Calculated properties

Within DFT-HSE06, a gold interstitial defect (Au_i) in alpha-aluminum(III) oxide in R-3c (charge 0, spin 1/2, about C1 symmetry, nucleus: O with 3 Al at 1.80 to 1.90 Å and 1 Au at 2.19 Å, 2.19 Å from the atom with the most spin) (remark: this charge is never the stable one) is found to have an isotropic ¹⁷O hyperfine coupling a of -137 MHz, an axial ¹⁷O hyperfine coupling b (A∥ = a + 2b) of -21.4 MHz, a quadrupole coupling eQVzz/h of ¹⁷O of -1.67 MHz, a field-gradient asymmetry η of 0.51, a net spin on the atom (in its Voronoi cell) of 0.128 electrons and a net s spin on the atom (in its PAW sphere) of 0.015 electrons.

A defect pair of yttrium at the hafnium position and zirconium at the hafnium position (Y_Hf–Zr_Hf) in o-hafnium(IV) oxide in Pca21 (charge +1, spin 1, about C1 symmetry, nucleus: O with 2 Hf at 2.02 to 2.12 Å and 1 Y at 2.42 Å, 2.34 Å from the atom with the most spin) was studied in DFT-HSE06 (remark: the electron may be partly the host's own), where its isotropic ¹⁷O hyperfine coupling a equals -21.1 MHz, its axial ¹⁷O hyperfine coupling b (A∥ = a + 2b) equals -29.4 MHz, its quadrupole coupling eQVzz/h of ¹⁷O equals -6.05 MHz, its field-gradient asymmetry η equals 0.48, its net spin on the atom (in its Voronoi cell) equals 0.367 electrons and its net s spin on the atom (in its PAW sphere) equals 0.008 electrons.

Within PBEsol on HSE06 geometries, a defect pair of magnesium at the zirconium position and niobium at the zirconium position (Mg_Zr–Nb_Zr) in monoclinic zirconium(IV) oxide in P21/c (charge -2, spin 1/2, about C1 symmetry, nucleus: O with 1 Nb at 2.01 Å and 2 Zr at 2.09 to 2.14 Å, 2.01 Å from the atom with the most spin) is found to have an isotropic ¹⁷O hyperfine coupling a of 3.46 MHz, an axial ¹⁷O hyperfine coupling b (A∥ = a + 2b) of -2.93 MHz and a net spin on the atom (in its Voronoi cell) of 0.028 electrons.